Computed values

initially bare Si(100), with buckled dimers (p(2×2)), after adding 10.2 Cl per nm², one impact of a neutral 35 eV Ar atom, incident along the normal, aimed at a point 0.1 Å from the middle of the widest gap between the top atoms, on a line that passes 0.29 Å from Cl 1.1 Å below the top and 0.60 Å from Si 3.0 Å below the top, slab at 0 K / RPBE on r²SCAN geometries (remark: not checked against measurements; one trajectory, not a mean) / lasting energy change (of the relaxed slab and whatever left it, at rest, over the untouched slab and the free projectile) 5.65 eV